Computed values

[r2SCAN+rVV10//rev-vdW-DF2] Al(CH₃)₃Cl adsorbed on the W (110) facet (remark: the same calculation in rev-vdW-DF2 missed its lab check; a bond is so stretched that an adsorbate may be little more than its pieces; some starts fell apart, so it may be short-lived): ΔE_form (ref. Al(s), CH₄(g), HCl(g), H₂(g)) = -2.28 eV
[r2SCAN with HSE06 band edges] GaAl7N8 (Cm), interstitial Mo, an ordered alloy (remark: a lower state may be missing; the guest may have taken a host atom's site; less sure for a partly filled d or f shell; an unsure finite-size correction; the host's gap may be too narrow): (5+/3+) charge transition level above the VBM = 0.77 eV, (5+/3+) charge transition level below the CBM = 4.46 eV
[a collision-limit estimate on PBE0-D3(BJ) with Lindemann falloff] the gas-phase reaction WO3 → WO2 + O (remark: not checked against measurements; the products need a change of spin): log10 of an upper bound on the rate constant in s⁻¹ at 300 °C, in 100 Pa of N₂ = -39.3
[scalar-relativistic r2SCAN] Ne–La pair (neutral atoms, isolated), ΔE = E_pair − ΣE_atom, lowest electronic state identified (remark: not checked against measurements): potential energy of interaction with the atoms 0.2 Å apart = 9902.3 eV, potential energy of interaction with the atoms 0.25 Å apart = 6090.1 eV, potential energy of interaction with the atoms 0.3 Å apart = 4036.5 eV, potential energy of interaction with the atoms 0.35 Å apart = 2796.1 eV, potential energy of interaction with the atoms 0.4 Å apart = 1972.4 eV, potential energy of interaction with the atoms 0.45 Å apart = 1420.5 eV
[ωB97X-D3(BJ)] gaseous Ir(SiH3)⁻, doublet, anion of: (silyl)iridium: Ir partial atomic charge (Hirshfeld) = -0.56 e, q_Hirshfeld(SiH3) = -0.44 e, Hirshfeld ρs(Ir) = 1.01, Hirshfeld spin on the silyl ligand = -0.01
[r2SCAN+rVV10//rev-vdW-DF2] scission of surface-bound CCHCH₂CCCHCHC into surface-bound CCH₂CHC and CCHCHC on Rh(211) (remark: not checked against measurements; the slab's lower magnetic state isn't used): reaction energy with each species adsorbed separately = -0.24 eV
[RPA@PBEsol//r2SCAN+rVV10] AlMe2Cl adsorbed on 4H-SiC(0001), with one H on each top Si atom, coverage 1.02 per nm², intact (remark: not checked against measurements; counts from the monomer, though the vapour can be largely dimers): adsorption energy, negative when adsorption is favourable = -0.25 eV
[r2SCAN-D4//PBE0-D3(BJ)] gas-phase reaction BiH2(nPr) → BiH + C3H8 (remark: not checked against measurements; the products need a change of spin): HTS − H_reactants at 298 K, single step = 140.0 kJ/mol
[rev-vdW-DF2] reaction Ni(EtCp)2(g) + 3 Al(N(CH3)2)3(g) → NiAl3(s) + 2 cyclo[C(CHCH3)CHCHCHCH](g) + 9 CH3NCH2(g) + 11/2 H2(g) (remark: this method missed its lab check, putting depositions too far uphill): electronic contribution to the reaction energy = 12.81 eV, Gibbs free energy change at 200 °C for gaseous reactants and products each at 1 bar = 2.01 eV, Gibbs free energy change at 300 °C for gaseous reactants and products each at 1 bar = 0.14 eV, Gibbs free energy change at 400 °C for gaseous reactants and products each at 1 bar = -1.73 eV
[optB88-vdW//rev-vdW-DF2] the reaction SiCl2* → SiCl* + Cl* on Si-terminated tetragonal WSi2(112) (remark: not checked against measurements): reaction energy with each species adsorbed separately = -0.25 eV
[HSE06 ΔSCF on r2SCAN+rVV10 geometries] gaseous tris(tert-butyl)gallium (Ga(tBu)3), C atom (bonded to 3 H and C; one of 9 alike), isolated, in vacuum (remark: its lab check passed, but lacked some of these elements): vacuum-referenced C 1s core-level binding energy calibrated against one experimental peak = 290.01 eV, ΔEB(C 1s) relative to C bound to 4 H in CH₄(g) = -0.83 eV
[detailed balance with unit sticking on rev-vdW-DF2] Cu(Me-amd) adsorbed on Cu(111), Me-amd: N,N'-dimethylacetamidinate (remark: this method missed its lab check on binding energies): log10(k_des/s⁻¹) at 200 °C = -11.3, log10(k_des/s⁻¹) at 300 °C = -5.9, log10(k_des/s⁻¹) at 400 °C = -2.2
[LAK on r2SCAN geometries] low-density amorphous InGaZnO₄ (4.75 g/cm³), In atom (neighbours O at 2.12, 2.13, 2.18 and 2.32 Å; nearest metal Ga at 2.97 Å; 1.69 Å from the defect) with the most spin in its sphere at an O vacancy holding one H (charge 0; as H on metal; the missing O was bonded to 1 In, 1 Ga and 1 Zn; nearest metals In at 1.7 Å, Zn at 2.2 Å, Zn at 3.2 Å, In at 3.4 Å and Ga at 3.4 Å) (remark: a learned potential made the glass; this form is never the stable one in HSE06): Ns↑ − Ns↓ in the atom's PAW sphere = 0.184 electrons, l = 1 projected spin population in the atom's PAW augmentation sphere = 0.099 electrons, net spin of d character in the atom's projector augmented-wave sphere = -0.005 electrons
[BEEF-vdW on rev-vdW-DF2 geometries] clean Mo(110), ordered monolayer of the phosphonic acid C10H6F17O3P (R-PO(OH)2 → RPO3H* + ½ H2, R = 1H,1H,2H,2H-perfluorodecyl), molecular coverage 2.86 nm⁻², 1 per periodic cell (remark: not checked against measurements): grafting energy per molecule from the vapour onto the ungrafted surface (favourable when negative) = -3.14 eV, work function of the bare surface = 4.79 eV
[PBEsol (partly with r2SCAN force constants) + T-matrix and Boltzmann transport] diamond cubic Si (Fd-3m), Ta on Si's site, charge -1, 2 unpaired electrons, no free-carrier scattering, 1e20 defects/cm³ (remark: the same calculation in r2SCAN missed its lab check on dopants that give free carriers; leaves out scattering by the defect's spin or reorientation; from a small supercell, whose images affect the defect strongly): avg. phonon-defect relaxation rate 1/τ_def (f = 1 THz) = 2.4 ns⁻¹, avg. phonon-defect relaxation rate 1/τ_def (f = 1.5 THz) = 120 ns⁻¹, avg. phonon-defect relaxation rate 1/τ_def (f = 2 THz) = 140 ns⁻¹, avg. phonon-defect relaxation rate 1/τ_def (f = 3 THz) = 200 ns⁻¹, avg. phonon-defect relaxation rate 1/τ_def (f = 4 THz) = 150 ns⁻¹, avg. phonon-defect relaxation rate 1/τ_def (f = 6 THz) = 120 ns⁻¹
[DD-r2SCAN] hexagonal gallium(III) nitride, point defect Cr(Ga), total spin moment of 3 μB in the 0 charge state and 4 μB in the -1 charge state (remark: such barriers missed their lab check, and real ones can be far lower): classical barrier for electron capture at charge state 0 (configuration-coordinate diagram) = 0.03 eV, Eb (Marcus), electron capture, q = 0 = 0.03 eV, Eb (Marcus), hole capture, q = -1 = 2.17 eV
[DFT (r2SCAN)] InN (P63mc), Be on In's site at the inversion domain boundary of the type IDB* on (10-10), charge -1 (remark: not checked against measurements): segregation energy at the site closest to the fault plane (negative = bound) = -0.126 eV
[DFT-PBEsol] wurtzite ZnO with 4.17% of the anions replaced by S, Zn₄₈O₄₆S₂ supercell, zero stress, monodomain (remark: not checked against measurements): e33 piezoelectric coefficient = 1.22 C/m², e31 piezoelectric coefficient = -0.62 C/m², e15 piezoelectric coefficient = -0.48 C/m², effective e31 of a clamped film = -1.22 C/m²
[optB88-vdW//rev-vdW-DF2] CCO(ads) → CO(ads) + C(ads) on Co(0001) (remark: the same calculation in rev-vdW-DF2 missed its lab check): activation energy from the adsorbed reactant = 0.72 eV
[ωB97M-V/SMD//B3LYP-D4] aqueous cleavage of the B-O bond of [B(OH)F2-OSiH3]⁻ (a cluster model of borosilicate glass) by water, 3 further explicit waters, in pure water, dissociative path (remark: this method missed its lab check): ΔG(separated reactants → reactant complex) at 25 °C = 14.7 kJ/mol, Gibbs free energy of the intermediate (bond cleaved, nothing in its place) relative to the separated reactants at 25 °C = 90.1 kJ/mol, ΔG of the product complex vs. separated reactants (25 °C) = 25.4 kJ/mol
[DFT (r2SCAN)] In₂O₃ with an amorphous structure, O atom (bonded to 3 In; 3.13 Å from the defect) at an O vacancy (charge 0; the missing O was bonded to 4 In; nearest metals In at 2.0 Å, In at 2.0 Å, In at 2.4 Å, In at 2.7 Å and In at 4.0 Å) (remark: not checked against measurements; a learned potential made the glass; it may ionize in a larger cell; with the core hole its sign may differ): ΔEB(O 1s, initial state) with respect to the pristine-film O average = -0.21 eV, O 1s binding energy shift in the initial-state approximation, relative to the same atom without the defect = -0.01 eV
[hybrid DFT (HSE06)] wurtzite BeO (P63mc), interstitial Ru (remark: a lower state may be missing; a further charge may be stable; this method missed its lab check): lowest value of q among the stable charge states = -4 e
[harmonic transition-state theory on rev-vdW-DF2] MoO₂Br₂ + SiCl₃ → MoO₂Br + SiBrCl₃ reaction with all species adsorbed on the Si-terminated (112) surface of the tetragonal phase of MoSi₂ (remark: this method missed its lab check on barriers; the surface itself rearranges; further bonds break past the saddle): log10 of the reverse rate coefficient in s⁻¹ per surface site at 300 °C, for unit coverages of the reacting species = 9.3
[HSE06 (partly with r2SCAN force constants) + T-matrix and Boltzmann transport] diamond-cubic germanium, point defect Ca(Ge), q = -2, off-site relaxation to a geometry resembling Ca_i + neighboring vacancy, w/o free-carrier scattering (remark: the same calculation in r2SCAN missed its lab check on dopants that give free carriers; rough, as it's largely extrapolated to long waves; from a small supercell, whose images affect the defect strongly): lattice thermal conductivity κL (300 K, 1e21 defects/cm³) = 8.64 W/(m K)